Simulation summary

- B1 MgO, N_O–H_i pair, charge state 0: r2SCAN meta-GGA Bader charge of Mg (mean over 3 atoms 2.0 Å from the defect's centre) 1.66 e, Bader charge of Mg (mean over 3 atoms 2.4 Å from the defect's centre) 1.66 e, Bader charge of O (mean over 3 atoms 2.6 Å from the defect's centre) -1.66 e, Bader charge of O (one atom 3.1 Å from the defect's centre) -1.67 e, Bader charge of Mg (one atom 3.1 Å from the defect's centre) 1.67 e, Bader charge of O (mean over 3 atoms 3.4 Å from the defect's centre) -1.67 e